DFT results

When a neutral Al vacancy in MgLaCoAl2 [P4/mmm] (30-atom cell) is calculated with revTPSS, the N(E) within ~0.4 eV of EF is 0.532 states/eV per atom.
We ran DFT-r2SCAN on a neutral Se vacancy (site 3 of 7) in a sheet of Hf2Ti2Se7Te (supercell size: 36 atoms) and found that its N(E) within ~0.4 eV of EF is 0.392 states/eV per atom.
When a Pt substitutional on Cu in Ag3CuCo2Sn2 [R-3m, no. 166] (1 in every 4 substituted) is calculated with DFT-HSE06, the N(E) within ~0.4 eV of EF is 0.232 states/eV per atom, the degree of spin polarisation around EF is -11.16 % and the highest spin magnetic moment among all atomic sites is 2.020 μ_B.
We ran DFT-HSE06 on Au8ZnAl2 [P-1, no. 2] and found that its N(E) within ~0.4 eV of EF is 0.208 states/eV per atom.
When W2B3 [Imm2, no. 44] is calculated with r2SCAN+SOC, the N(E) within ~0.4 eV of EF is 0.260 states/eV per atom.
When RuCo2Cu [P4/mmm, no. 123] is calculated with BEEF-vdW, the N(E) within ~0.4 eV of EF is 1.087 states/eV per atom, the degree of spin polarisation around EF is -35.39 % and the highest spin magnetic moment among all atomic sites is 1.694 μ_B.
When a neutral La vacancy in La2Ir2Pt2P3 [I-4m2] (36-atom cell) is calculated with DFT-r2SCAN, the N(E) within ~0.4 eV of EF is 0.291 states/eV per atom.
When an Al substitutional on Sc in ScBiRu2O6 [R3, no. 146] (1 in every 4 substituted) is calculated with DFT-PBEsol (remark: doubtful: the average over energy may be far from the value at the Fermi level itself, and can even change the other way), the N(E) within ~0.4 eV of EF is 0.609 states/eV per atom.
We ran DFT-r2SCAN on Y2Ni2Cu3 [C2/m, no. 12] and found that its N(E) within ~0.4 eV of EF is 0.565 states/eV per atom.
We ran DFT-HSE06 on Ca substituting for Sc (8-fold site) in Sc5Si3 [P63/mcm] (1 in 30) and found that its N(E) within ~0.4 eV of EF is 0.418 states/eV per atom.
We ran DFT-PBEsol on a neutral S vacancy (4-fold site) in V4PdS8 [I-4m2, no. 119] (supercell size: 26 atoms) and found that its N(E) within ~0.4 eV of EF is 0.701 states/eV per atom, its degree of spin polarisation around EF is 0.58 %, its net spin magnetization integrated over the cell is 3.066 μ_B and its highest spin magnetic moment among all atomic sites is 0.755 μ_B.
When Zr substituting for Sc (site 1 of 2) in Sc3Te4 [Cmmm] (1 in 12) is calculated with DFT-HSE06, the N(E) within ~0.4 eV of EF is 0.288 states/eV per atom.
We ran DFT (LDA) on Ba3LaO4 [Pmn21] and found that its N(E) within ~0.4 eV of EF is 0.437 states/eV per atom.
When Sc substituting for Ca in CaAgZn4 [F-43m] (1 in 4) is calculated with DFT-PBEsol, the N(E) within ~0.4 eV of EF is 0.424 states/eV per atom.
When a neutral Hf vacancy (site 2 of 2) in Hf3Co2Ni2Si5 [Pmm2, no. 25] (supercell size: 24 atoms) is calculated with DFT-PBEsol, the N(E) within ~0.4 eV of EF is 0.580 states/eV per atom, the degree of spin polarisation around EF is -0.63 %, the net spin magnetization integrated over the cell is 1.47 μ_B and the highest spin magnetic moment among all atomic sites is 0.681 μ_B.
We ran MVS on MnFe3Pt [Fmm2] (remark: doubtful: the cells may differ in a second way, such as a distortion that only some of them made, so their differences needn't come from the stated change) and found that its N(E) within ~0.4 eV of EF is 0.488 states/eV per atom, its degree of spin polarisation around EF is -46.21 % and its highest spin magnetic moment among all atomic sites is 3.522 μ_B.